Compound  Space group  System  Theory  Result
BaZn(BO3)F  P-6  N_O  r2SCAN with HSE06 band edges  transition level above valence band (+1/0) 0.68 eV; transition level below conduction band (+1/0) 4.80 eV; transition level above valence band (0/-1) 2.77 eV; transition level below conduction band (0/-1) 2.71 eV
CdSb-type ZnAs  -  Ge_As  HSE06  transition level above valence band (0/-1) 0.00 eV; transition level below conduction band (0/-1) 0.90 eV